formula & space group & case & theory & remark & result \\
\hline
Si(110) with a single hydrogen atom chemisorbed on each first-layer silicon atom & - & etch step (*Si)(*SiH)2SiF + HCl(g) → (*Si)(*SiH)SiClF + *SiH2 (HCl breaking the Si-Si chain bond), in-plane cell area of 1.25 nm² & r2SCAN+rVV10 & - & Si-Cl distance at the transition state (a bond that the reaction forms) 2.57 Å; Si-H distance at the transition state (a bond that the reaction forms) 1.69 Å; scissile Cl–H bond length in the transition structure 1.86 Å; TS bond distance of the Si–Si bond cleaved in the reaction 2.72 Å; lower bound for the imaginary wavenumber at the transition state 469 cm⁻¹ \\
bare W(110) & - & N atom (in H7NSi3; bonded to 3 Si, and to W of the surface) of reacted trisilylamine (split into H8NSi3 (on W) and H (on W)), coverage 0.88 per nm² & RPBE ΔSCF on r2SCAN+rVV10 geometries & not checked against measurements; other products may be lower & N 1s binding energy shift relative to N bonded to 3 Si in gas-phase SiH₃(NSi₂H₆), with the work function of the adsorbate-free surface added -1.71 eV \\
methylated amorphous SiO₂ with 2.8 × 10¹⁴ Si-CH₃/cm² and 1.4 × 10¹⁴ OH/cm² (SiOCH model) & - & reaction O-H* + Ru(tmm)(CO)3 → O-Ru(CO)3(tmm·H)* (Ru(tmm)(CO)3 = tricarbonyl(trimethylenemethane)ruthenium) at a full inhibitor layer of butanoic acid (bound by nPrCOOH + OH* → C4H7O2* + H2O; 0.7 per nm²), supercell area of 1.45 nm² & optB88-vdW//r2SCAN+rVV10 & not checked against measurements; one patch of a glass that a learned potential made; the slab may have a lower form & energy of the transition state with respect to the separated reactants 1.87 eV; activation barrier from the adsorbed state 2.60 eV; shift of the transition-state energy by the inhibitor, inhibited less uninhibited surface, each at its best site 1.65 eV; reaction energy to the adsorbed products, relative to the separated reactants 0.91 eV \\
gaseous FeBr & - & name: iron monobromide & PBE0-D3(BJ)//ωB97X-D3(BJ) & not checked against measurements; a ground state's spin is unsure & VIE 7.97 eV; ionization energy (adiabatic) 7.83 eV; VEA 1.55 eV; electron affinity E(optimized neutral) − E(optimized anion) 1.59 eV \\
V atom occupying the Hf lattice site in an unsupported 1T-HfSe₂ monolayer & - & - & HSE06 & such sites, shapes and spins missed their lab check & net spin magnetic moment (q = -1) 2 μB; V–Se bond length to the nearest neighbor (q = -1) 2.62 Å; net atomic charge of V from Bader analysis, charge state -1 1.47 e; net spin magnetic moment (q = -2) 3 μB; V–Se bond length to the nearest neighbor (q = -2) 2.69 Å; net atomic charge of V from Bader analysis, charge state -2 1.25 e \\
a-HfO₂ with 6.7 F/nm² & - & reaction Hf* + 4 F* + Hhfac(g) → Hf vacancy + HfF3(hfac)(g) + HF(g) at a top Hf atom (originally bonded to 5 F and 1 O), cell area 1.19 nm² & ωB97M-V//r2SCAN+rVV10 & r2SCAN+rVV10 missed its lab check on which materials etch; one patch of a glass that a learned potential made; the surface is metastable, as it has a lower form & total reaction energy per atom removed 4.31 eV \\
amorphous InGaZnO4 of low density (5.53 g/cm³) & - & Zn atom (with a share of the trapped electrons; neighbours O at 2.00, 2.07 and 2.21 Å; nearest metal Zn at 2.49 Å; 4.1 Å from the defect) at interstitial H (charge -1; as a hydroxyl; nearest metals Ga at 2.4 Å, Zn at 2.5 Å, Zn at 2.5 Å, Zn at 2.9 Å and Ga at 3.1 Å) & LAK ΔSCF on r2SCAN geometries & not checked against measurements; a learned potential made the glass; it may ionize in a larger cell; metals trap two of the electrons, and in HSE06 such forms are almost never as stable as charge +1; includes a lasting rearrangement of the glass; without the cell's charged background, about 0.2 eV higher per unit of positive charge & Zn 2p core-level binding energy shift relative to the Zn average in the defect-free film -0.07 eV \\
gas-phase reaction Mo(CO)5 + C6H5OH → MoH(OC6H5)(CO)5 & - & second reactant: a molecular model of a phenolic hydroxyl; surface modeled: an oxidised carbon mask, or a resist & ωB97X-D3(BJ) & the product's new H bridges the metal and a ligand's carbon & internuclear distance R(H-O) of the ruptured bond in the reaction product 2.63 Å; Mayer bond order between the formerly bonded H and O atoms in the product 0.00 \\
substitutional nitrogen impurity (N_O) in an amorphous oxide of In and Zn in the atomic ratio 1:3 & - & on a fourfold-coordinated O site with Zn (1.97, 1.99, 2.06 Å) and In (2.22 Å) neighbors in the pristine host & HSE06 & a learned potential made the glass; not checked against measurements, and a related check on crystals missed; the RPA puts such levels lower in energy; one site in one model & (+1/−1) CTL below the CBM 0.75 eV \\
polar Pca2₁ Hf₀.₅Zr₀.₅O₂ containing Ga on 6.25% of cation sites together with compensating O-site vacancies on 1.56% of O sites & - & (001) film, ε_xx = ε_yy = -2%, single SQS cell (Hf₁₅Zr₁₅Ga₂O₆₃) & r2SCAN+rVV10 & - & effective coordination number of Ga 5.3; average bond length of Ga 1.968 Å; effective coordination number of Hf 6.7; average bond length of Hf 2.115 Å; effective coordination number of Zr 6.6; average bond length of Zr 2.123 Å \\
a-TiO₂ with an OH site density of 4.1 sites/nm² & - & reaction O-H* + HfCl4 → O-HfCl3* + HCl at a full inhibitor layer of trimethoxy(propyl)silane (bound by Si(nPr)(OMe)3 + H* → SiC5H13O2* + CH4O; 2.0 per nm²), less one molecule per cell,, at a gas pressure of 10 Pa, in a 1.46 nm² simulation cell & transition-state theory on ωB97M-V//r2SCAN+rVV10 & not checked against measurements; one patch of a glass that a learned potential made; with estimated vibrations & E_a for desorption of the gaseous product (Arrhenius, 250 °C) 0.54 eV; base-10 logarithm of the product desorption rate constant in s⁻¹ at 250 °C 10.6 \\
an O vacancy near the interface of HfO2 on Si(001) & - & 6.6 Å into the amorphous HfO2 from interface 2, the lower (001) face of Si against HfO2, at a site bonded to 3 Hf & HSE06 & one site in one model & total spin moment in charge state +1 1 μB; d_min(Hf–Hf) across the vacancy, q = +1 3.25 Å; largest Hirshfeld atomic magnetic moment, on Hf, in charge state +1 0.46 μB \\
isolated neutral Se–Ir atom pair & - & pair energy minus the sum of the isolated-atom energies, lowest state found & scalar-relativistic LDA & not checked against measurements & interaction energy at a separation of 0.35 Å 8933.1 eV; interaction energy at a separation of 0.4 Å 6120.4 eV; interaction energy at a separation of 0.45 Å 4317.4 eV; interaction energy at a separation of 0.5 Å 3082.9 eV; interaction energy at a separation of 0.6 Å 1609.4 eV; interaction energy at a separation of 0.7 Å 900.2 eV \\
WSi2 & I4/mmm & randomly placed interstitial C atoms, 3.2 per 100 lattice sites & PBEsol & the interstitials may not be on their most stable site & density of states at the Fermi level 0.12 states/(eV atom) \\
V_N near the interfaces of Si₃N₄ on polar-terminated GaN & - & GaN (000-1) N-face against Si₃N₄, interface 2, 6.0 Å into GaN, site bonded to 4 Ga & HSE06 & one site in one model; this method missed its lab check & mass-weighted structural difference between the equilibrium geometries in charge states +3 and +1 7.5 amu^½ Å \\
face-centered cubic elemental rhodium & - & substitutional tungsten impurity (WRh) & PBEsol & this method missed its lab check & change in defect formation energy at -1.5% volumetric strain under hydrostatic deformation 56 meV; change in defect formation energy at +1.5% volumetric strain under hydrostatic deformation -52 meV; strain-induced change in formation energy, (111) biaxial strain of -2% 119 meV; strain-induced change in formation energy, (111) biaxial strain of +2% -94 meV; formation energy change ΔE_form (uniaxial stress ∥ [100], -1% strain) 14 meV; formation energy change ΔE_form (uniaxial stress ∥ [100], +1% strain) -14 meV \\
perovskite superlattice with SrTiO₃ and SrHfO₃ layered parallel to the (111) plane & - & 1/3 cation-plane sequence, zero-stress P21/c monodomain, pseudocubic convention a ≤ b ≤ c, fixed-strain response at 0 K & PBEsol & not checked against measurements; omits the quantum motion that keeps real SrTiO3 non-polar & out-of-plane ε_r between E = ±1 MV/cm 40.3; field-induced out-of-plane polarization at 1 MV/cm 3.48 μC cm⁻²; stored energy density U at 1 MV/cm along the stacking direction 1.74 J/cm³ \\
supported In_2 cluster on bare MgO(100) & - & most favorable adsorption geometry found, cluster unreacted with the surface & HSE06+D3(BJ)//r2SCAN+rVV10 & the same calculation in r2SCAN+rVV10 missed its lab check & average adatom–adatom binding energy per atom of the cluster, isolated-adatom reference (positive = attractive) 0.61 eV; detachment energy of one atom to an isolated adatom 1.22 eV; binding energy per atom relative to free atoms (positive = bound) 1.54 eV \\
Heusler Ru₂NbAl & - & - & RPBE & not checked against measurements; it has a gap in HSE06, so may be no metal & ballistic conductance per unit area across the (001) plane 0.0594 ×10¹⁵ S/m²; ballistic conductance per unit area across the (110) plane 0.0621 ×10¹⁵ S/m²; ballistic conductance per unit area across the (111) plane 0.0631 ×10¹⁵ S/m²; average Sharvin conductance per unit area over all plane orientations 0.0617 ×10¹⁵ S/m² \\
CH3Cl adsorbed on Mo(110) & - & - & r2SCAN+rVV10//rev-vdW-DF2 & the same calculation in rev-vdW-DF2 missed its lab check on binding energies & harmonic Gibbs free energy of adsorption at 10 Pa and 200 °C 0.31 eV; harmonic Gibbs free energy of adsorption at 10 Pa and 300 °C 0.53 eV; harmonic Gibbs free energy of adsorption at 10 Pa and 400 °C 0.75 eV \\
β-Si3N4 & P63/m & P on Si's site next to interstitial H, net spin 0 μB at charge +2 and 1 μB at charge +1, in a metastable form at charge +2 & HSE06 & it has rearranged away from the named sites; one charge is never the lowest (negative U); the pair isn't bound at some charges & (+2/+1) CTL above the VBM 3.25 eV; (+2/+1) CTL below the CBM 2.52 eV \\
reaction Ru(EtCp)(dmpd)* → Ru(cyclo[C(CHCH3)CHCHCHCH])(dmpd)* + H* on Ru(0001) precovered with 7.5 O per nm² & - & 1.59 nm² cell, dmpd: 2,4-dimethylpentadienyl & rev-vdW-DF2 & this method missed its lab check on clean surfaces' barriers; the barrier may be too high, as the path starts above the reactants' lowest state; any barrier to entering the layer is left out & E_a,app (from the gas-phase reactant) -0.61 eV \\
a-InGaZnO (In:Ga:Zn = 1:3:2) & - & O atom (bonded to 2 Ga and 1 Zn; 2.52 Å from the defect) at an O vacancy holding one H (charge -1; as H on metal; the missing O was bonded to 1 In and 2 Ga; nearest metals Ga at 1.5 Å, Ga at 1.7 Å, In at 2.7 Å, Zn at 3.1 Å and In at 3.5 Å) & r2SCAN & such values missed their lab check; a learned potential made the glass; metals trap two of the electrons, and in HSE06 such forms are almost never as stable as charge +1 & ¹⁷O quadrupole coupling C_Q (eQV_zz/h) 5.34 MHz; quadrupolar asymmetry parameter η_Q 0.46 \\
amorphous HfO₂ sandwiched between TaN(001) electrodes with 4.8 additional O atoms/nm² & - & O atom (bonded to 3 Hf at 2.09 to 2.15 Å; 1.9 Å from the defect's centre; 4.3 Å into the amorphous HfO2 from the electrode's outer plane) at an O vacancy (3.8 Å into the amorphous HfO2 from the electrode's outer plane) in a stack & PBEsol ΔSCF on r2SCAN geometries & atoms' shifts narrowly missed their lab check; one small model of the interface; the stack has a lower, rebuilt form; the shift's zero is unsure by a few tenths of an eV & O 1s binding energy minus its average over sites 3 to 5.5 Å from the metal in amorphous HfO₂ without the defect 0.61 eV; initial-state contribution to the O 1s core-level shift relative to the average line 3 to 5.5 Å from the metal in defect-free amorphous HfO₂ 0.66 eV; final-state contribution to the O 1s core-level shift relative to the average line 3 to 5.5 Å from the metal in defect-free amorphous HfO₂ -0.05 eV \\